Calculated properties

(110) ordered Mg0.5Cd0.5S0.5Se0.5 surface in P4/mmm, 10.9 Å film
functional: GGA-PBEsol
electron affinity χ: 4.9 eV

(001) Mg4CuIn surface in C2/c, 9.9 Å film
functional: GAM
remark: doubtful: it includes the strain energy of another functional's geometry
γ_surf: 1.0 J/m^2